r²SCAN+rVV10 predicts that a NbNi₂(001) slab (space group I4/mmm, no. 139) (3.9-Å-thick slab) has an average DOS within approximately ±0.2 eV of the Fermi level of 1.353 states/eV per atom.
DFT-r2SCAN predicts that the (100) surface of PtZn3 (space group I4/mmm) (5.6 Å film) has a computed E_g of 0.00 eV.
HSEsol gives a substitutional cadmium impurity at the zinc site in La₃Pt₄Zn₄ (space group C2/m, no. 12) (1 out of 12) an average DOS within approximately ±0.4 eV of the Fermi level of 0.428 states/eV per atom.
r²SCAN+D3(BJ) predicts that HfPt₂S₆ (space group R3̄, no. 148) has an enthalpy of formation of -0.90 eV atom⁻¹.
TASK predicts that a substitutional zinc impurity at the cadmium site (site 4 of 6) in MgCd₆SeTe₆ (space group R3m, no. 160) (with 5.56% zinc) has a computed largest E_g near the Fermi energy of 2.052 eV and a computed E_LUMO − E_HOMO of 2.052 eV.
MACE-MPA-0 (machine-learned potential) gives Rh2AgSi (space group P4/mmm) an elastic stiffness constant C44 of 58.86 GPa, an isotropic Poisson ratio (VRH) of 0.329, a polycrystalline P-wave velocity of 4.804 km s⁻¹, a polycrystalline shear wave velocity of 2.426 km s⁻¹ and a θ_D from elastic constants of 332.0 K.
HISS predicts that ZrFeSb (space group P63mc) has a computed E_g of 0.00 eV.
DFT-PBEsol predicts that a substitutional phosphorus impurity at the oxygen site (next to 4 In) in In₃AlO₆ (space group P6̄m2, no. 187) (1 out of 18) has a net spin magnetization integrated over the cell of 1 μ_B and a largest local magnetic moment (spin contribution) of 0.455 μ_B.